CuPt-ordered InAlP₂(11-20) in R3m, no. 160, 4.0 Å slab
functional: AM05
CBM depth below vacuum: 3.5 eV